| crystal | symmetry | system | method | remark | result |
|---|---|---|---|---|---|
| cubic ordered AlSb0.75As0.25 | P-43m, no. 215 | Li replacing Al (Li_Al), alloy with ordered site occupancies, growth conditions best suited to forming the defect, μ_Li − μ_Li(elemental) = -1.01 eV, μ_Al − μ_Al(elemental) = -0.48 eV | r2SCAN+rVV10 with HSE06 band edges | not converged with the cell's size; not checked against measurements | energy of formation for net charge 0 with the electron chemical potential at the VBM 2.10 eV |
| amorphous In-Zn oxide (In:Zn = 1:2) | - | O atom (bonded to 1 In and 2 Zn; 3.83 Å from the defect) at interstitial H (charge +1; as a hydroxyl; nearest metals Zn at 2.5 Å, Zn at 2.5 Å, Zn at 2.7 Å, Zn at 2.7 Å and In at 2.8 Å) | LAK on r2SCAN geometries | such values missed their lab check; a learned potential made the glass | nuclear quadrupole coupling constant C_Q of ¹⁷O 4.05 MHz |